Calculated properties

SmTlTe2 (space group R-3m); r2SCAN+SOC; average DOS within approximately ±0.2 eV of the Fermi level 1.121 states/eV per atom; largest on-site spin moment 5.182 μ_B; magnitude of the largest atomic orbital magnetic moment 1.024 μ_B
(110)-oriented PdRu3Si3Zr2 surface (space group Amm2), film 5.3 angstroms in thickness; GGA-PBEsol; work function 4.02 eV
GeO24Si5Zn12 (space group P1); r²SCAN; total (electronic + ionic) dielectric constant 7.0
(100)-oriented AsCaK surface (space group P4/nmm), film 12.7 angstroms in thickness; HSE; electron affinity 2.30 eV
(11-20)-oriented Au2CuNi3Sn6 surface (space group P-31m), film 3.5 angstroms in thickness; r²SCAN; calculated Eg 0.00 eV
Cu2InAlTe4 (space group I-4), (100) surface, 9.1 Å film; HSE; electron affinity 3.53 eV
InPd2Zr3 (space group P4/mmm), neutral Pd-on-In antisite, 24-atom supercell, elemental reference states; GGA-PBEsol; formation enthalpy -0.02 eV
Ag6Li3Zn5 (space group Amm2); PET-OMAD-S (machine-learned potential); maximum phonon frequency at Γ (simulation cell) 403.6 1/cm; Li4Ag3–Zn4Ag3 mixing energy (I4/mmm endmembers as reference) -44.64 meV atom⁻¹
(001)-oriented Mn5Nb6Ru surface (space group Immm), film 19.4 angstroms in thickness; HSE (remark: doubtful: it includes the strain energy of another functional's geometry); surface energy 3.24 J/m²
PdTi2, thin film exposing the (101) face, thickness t ≈ 12 Å; optPBE-vdW; work function 3.49 eV
TiZnGa (space group P63/mmc); SCAN+rVV10; average DOS within approximately ±0.4 eV of the Fermi level 0.395 states/eV per atom
CoGaPdTi (space group F-43m); r2SCAN-L; average DOS within approximately ±0.4 eV of the Fermi level 0.548 states/eV per atom; DOS spin polarization near EF 0.27 %; largest on-site spin moment 1.363 μ_B
Br5ClCs2Ir (space group I4mm), neutral Cs vacancy, periodic cell with 36 atoms; r²SCAN; average DOS within approximately ±0.4 eV of the Fermi level 0.575 states/eV per atom; DOS spin polarization near EF -53.14 %; net spin magnetic moment per cell 5 μ_B; largest on-site spin moment 0.704 μ_B
Co3Ni2O8 (space group C2/m), neutral O vacancy (next to 2 Co and 1 Ni), periodic cell with 26 atoms; GGA-PBEsol; average DOS within approximately ±0.4 eV of the Fermi level 0.619 states/eV per atom; DOS spin polarization near EF -3.08 %; net spin magnetic moment per cell 7.669 μ_B; largest on-site spin moment 1.241 μ_B
CdSSe2Sn2 (space group I4/mmm); r2SCAN+rVV10; cell volume per atom 25.1 Å³/atom
Pb2HgSnTe2Se2 (space group P2/m); LDA (remark: doubtful: it includes the strain energy of another functional's geometry); Pb2HgSnTe4–Pb2HgSnSe4 mixing energy (P2/m endmembers as reference) 6.391 meV atom⁻¹
IrO6Ru2, thin film exposing the (0001) face, t_film ≈ 8 Å, surface ∥ parent {111}_cubic, outermost O → S; rVV10; work function 5.09 eV
(110)-oriented GaSc2Zn surface (space group Fm-3m), film 4.7 angstroms in thickness; HISS; calculated Eg 0.00 eV
L12 FePd3 (space group Pm-3m), Rh substituting for Fe, 1 in 8; r²SCAN; average DOS within approximately ±0.4 eV of the Fermi level 0.779 states/eV per atom; DOS spin polarization near EF -47.73 %; largest on-site spin moment 3.588 μ_B
Cr2S4Zr, thin film exposing the (001) face, ≈11-Å-thick layer with the outermost S substituted by O, indices in the ordered crystal's lattice basis; PBEsol+DMFT; calculated Eg 0.00 eV
GaAlBP3 (space group P3m1); M08-SO; calculated largest energy gap near the Fermi level 3.635 eV; calculated gap between the highest occupied and lowest unoccupied levels 3.635 eV
CSb2Ti6 (space group P-62m), Si substituting for C, 1-in-6 replacement; LDA; average DOS within approximately ±0.4 eV of the Fermi level 0.911 states/eV per atom
Sc2Te (space group I4/mmm), neutral Sc-on-Te antisite, 30-atom cell; r²SCAN; average DOS within approximately ±0.4 eV of the Fermi level 0.948 states/eV per atom
AgAlCuInTe4 (space group I-4); PET-OMat-S (machine-learned potential); cell volume per atom 31.3 Å³/atom
Al3B2Fe5 (space group P4/mbm); HSE; average DOS within approximately ±0.4 eV of the Fermi level 0.269 states/eV per atom; DOS spin polarization near EF -19.20 %; largest on-site spin moment 2.348 μ_B
As2MgZr2 (space group P4/mbm), Ti substituting for Zr, 1-in-12 replacement; r²SCAN; ΔE_sub 0.57 eV
NbO (space group Pm-3m), F substituting for O, 1-in-12 replacement; PBEsol+DMFT; highest long-lived on-site d-electron moment in the paramagnetic (PM) phase 0.203 μ_B; maximum equal-time d-shell moment 1.605 μ_B
Al7As4P3 (space group P1), neutral interstitial H, 28-atom supercell, elemental reference states; GGA-PBEsol; formation enthalpy 1.59 eV
AsCrTe (space group Pca21); GGA-PBEsol (remark: without LO-TO splitting); highest Γ-point phonon frequency 260 1/cm
(11-20)-oriented LaNi4Sn2Y surface (space group P-6m2), film 10.9 angstroms in thickness; HSE (remark: doubtful: it includes the strain energy of another functional's geometry); surface energy 1.38 J/m²
(100)-oriented MnPdSi2Y surface (space group I-4m2), film 8.0 angstroms in thickness; optPBE-vdW (remark: doubtful: it includes the strain energy of another functional's geometry); surface energy 1.82 J/m²
ordered W0.25Mo0.75 (space group P4/mmm), neutral W-on-Mo antisite (next to 4 Mo and 4 W), periodic cell with 32 atoms; GGA-PBEsol; average DOS within approximately ±0.4 eV of the Fermi level 0.626 states/eV per atom